HfF4(100) surface, ligand transfer F* + SiCl(CH3)3 → Cl* + SiF(CH3)3, which hands Cl to a top Hf atom (originally bonded to 6 F), 1.52 nm² slab cell by rev-vdW-DF2//r2SCAN+rVV10 (remark: not checked against measurements) -> adsorption energy before reaction (negative if bound) -0.90 eV, reaction energy (from the separated reactants to the separated products) -0.11 eV, reaction energy (from the separated reactants to the adsorbed products, before desorption) -0.85 eV, desorption energy of the gaseous product 0.75 eV
Cl-covered Si(001)-2×1 with rebonded SB steps, reaction H(g) + Cl* → HCl(g) (abstraction by a radical) at a surface Si atom that is rebonded to a step, 4.73 nm² cell by HSE06-D3(BJ)//r2SCAN+rVV10 with a ωB97M-V cluster correction (remark: not checked against measurements) -> adsorption energy before reaction (negative if bound) 0.00 eV, reaction energy (from the separated reactants to the separated products) -0.30 eV, reaction energy (from the separated reactants to the adsorbed products, before desorption) -0.44 eV, desorption energy of the gaseous product 0.14 eV